Simulation summary

When zinc blende ZnO with Li on 4.17% of the cation sites and Ga on 4.17% of the cation sites (stress-free, one quasi-random Zn44Li2Ga2O48 cell) is calculated with HSE06 on r2SCAN+rVV10 geometries (remark: not checked against measurements), the energy relative to the wurtzite phase is 30.9 meV per formula unit.
We ran r2SCAN on rock salt-type ZnO:Mg (4.17% of cations) (zero stress, one Zn46Mg2O48 special quasirandom structure (SQS)) (remark: the same calculation in r2SCAN+rVV10 missed its lab check) and found that its energy relative to the wurtzite phase is 188.6 meV per formula unit.
We ran LDA on layered h-Al0.67Sc0.33N (constrained flat) doped with 8.33 cat.% Ca and with O on 8.33% of the anion sites (zero stress, one Al28Sc16Ca4N44O4 special quasirandom structure (SQS)) (remark: not checked against measurements) and found that its energy relative to the wurtzite phase is 55.1 meV per formula unit.
When zinc blende AlN with Ga on 50% of the cation sites (stress-free, one quasi-random Al24Ga24N48 cell) is calculated with r2SCAN (remark: not checked against measurements), the energy relative to the wurtzite phase is 24.4 meV per formula unit.